Simulation summary

Calculations on Si solute at the Σ9 (221)[1-10] STGB in fcc Ir (1.13 solute atoms per nm²) with DFT (r2SCAN) (remark: this method missed its lab check) yield a segregation energy from its most stable site in bulk Ir (negative if bound) (most stable site) of -0.71 eV.